DFT results

DFT-PBEsol run on PtSeTe [P3m1], (11-20) surface, 9.8 Å film finished: average nearest-neighbor distance = 2.499 Å, height difference between the highest and lowest nuclei in the film = 7.554 Å, min. internuclear distance = 2.419 Å
hybrid DFT (HSE06) run on Sb3GaSe4Te2 [Cm, monoclinic] finished: computed energy band gap = 0.53 eV
DFT-PBEsol run on Ga2Al2SbAs3 [C2], Si substituting for Al (next to 4 As), 1 in 12 finished: energy of substitution = 1.71 eV
WC run on ordered Mg0.5Cd0.5Cl2 [C2/m, monoclinic], sheet, 1 layer thick finished: E_vac − E_VBM = 7.88 eV
DFT (r2SCAN) run on antifluorite potassium sulfide, As(S) defect, on 1 of 8 sublattice sites (remark: doubtful: it includes the strain energy of another functional's geometry) finished: energy of substitution = 3.19 eV
SevenNet-0 (machine-learned potential) run on tetragonal stannous fluoride, In(Sn) defect, on 1 of 8 sublattice sites finished: energy of substitution = 0.55 eV
DFT (r2SCAN) run on TiNbCN [P-6m2, hexagonal], Mn(Ti) defect (next to 5 N), 16.7% Mn doping finished: unit-cell edge length a = 3.625 Å, lattice parameter c = 12.87 Å, average distance from the dopant site to its 5 nearest neighbors = 2.054 Å, atomic volume change ΔΩ/Ω_0 = -0.153 %
PET-OMat-S (machine-learned potential) run on TaWS2Se2 [P3m1, trigonal], Nb(Ta) defect (next to 3 S and 3 Se), on 1 of 6 sublattice sites (remark: doubtful: it includes the strain energy of another functional's geometry) finished: energy of substitution = 0.02 eV
PBE+D3(BJ) run on SbSeI [Pnma], P substituting for Se, 1 in 8 (remark: doubtful) finished: total spin magnetic moment of the cell = 0.447 μ_B, maximum atom-resolved spin moment = 0.052 μ_B
PBE+D3(BJ) run on CuGaIBr3 [Cm] finished: mean Br–neighbor distance (3 nearest neighbors) = 2.641 Å, mean I–neighbor distance (3 nearest neighbors) = 2.761 Å
DFT-PBEsol run on In3AlO6 [R3], neutral Al vacancy, 40-atom cell, from the pure elements finished: defect formation energy = 12.71 eV
DFT-PBEsol run on ordered Sc0.8In0.2N [C2/m, monoclinic], C(N) defect (next to 6 Sc), on 1 of 15 sublattice sites finished: unit-cell edge length a = 10.55 Å, unit-cell parameter b = 3.202 Å, lattice parameter c = 7.814 Å, average distance from the dopant site to its 6 nearest neighbors = 2.272 Å, atomic volume change ΔΩ/Ω_0 = 0.743 %
B3LYP+D4 run on 2H-copper gallium oxide [P63/mmc, hexagonal], (10-10)-oriented surface, 5.1-Å-thick slab finished: computed energy band gap = 2.57 eV; vs experimental value: bulk CuGaO2 (phase not stated): optical gap = 3.6 eV (direct absorption edge, at F and L points)
r2SCAN+rVV10 run on CuCrS2 [R3m], Sn substituting for Cr, 1 in 7 finished: total spin magnetic moment of the cell = 17 μ_B, maximum atom-resolved spin moment = 2.712 μ_B
DFT-PBE run on Fe3CoB4 [Pm, monoclinic], P(B) defect (site 3 of 4), 25% P doping finished: DOS within ~0.4 eV of E_F = 0.719 states/eV per atom, spin polarisation in the vicinity of the Fermi level = -32.20 %, total spin magnetic moment of the cell = 1.215 μ_B, maximum atom-resolved spin moment = 0.791 μ_B
DFT-PBEsol run on cubic BaSnO3 [Pm-3m], La substituting for Ba, 1 in 8 finished: unit-cell edge length a = 4.147 Å, average distance from the dopant site to its 12 nearest neighbors = 2.814 Å, atomic volume change ΔΩ/Ω_0 = 0.896 %
DFT-PBEsol run on GeSiCSn [P3m1], B substituting for C, under -3% of biaxial strain in the (0001) plane (on the ordered crystal's own axes), 11.1% B finished: unit-cell edge length a = 3.594 Å, lattice parameter c = 6.285 Å, mean distance between the dopant and the closest atom = 1.974 Å, atomic volume change ΔΩ/Ω_0 = 0.519 %
DFT (LDA) run on low quartz (silica), (0001)-oriented surface, 7.4-Å-thick slab finished: E_vac − E_VBM = 8.72 eV; vs experimental value: SiO2 (amorphous): ionisation energy = 9.4 eV
DFT-PBE run on cotunnite-type calcium hydride, Sc(Ca) defect, on 1 of 8 sublattice sites finished: computed largest E_g near the Fermi energy = 2.709 eV, computed energy gap between occupied and unoccupied states = 0.000 eV
LDA (VWN) run on HfS2 (hafnium disulfide) [P63/mmc, hexagonal] (remark: doubtful) finished: DOS within ~0.2 eV of E_F = 0.146 states/eV per atom
DFT (r2SCAN) run on Ge5Si7 [P1], Ga substituting for Ge (site 5 of 5), 1 in 10 (remark: doubtful: it includes the strain energy of another functional's geometry) finished: energy of substitution = 0.57 eV
PET-OMat-S (machine-learned potential) run on MnFe2Co2 [Imm2, orthorhombic], Ir(Co) defect (next to 3 Co, 5 Fe and 4 Mn), on 1 of 14 sublattice sites finished: energy of substitution = -0.29 eV
r2SCAN+rVV10 run on TiPdSi2 [P21/m, monoclinic], (010)-oriented surface, 7.0-Å-thick slab (remark: doubtful: it includes the strain energy of another functional's geometry) finished: specific surface energy = 1.66 J/m^2
PBE+U run on vanadium dioxide(R), (100)-oriented surface, 9.2-Å-thick slab finished: magnetization M = 0.33 μ_B/atom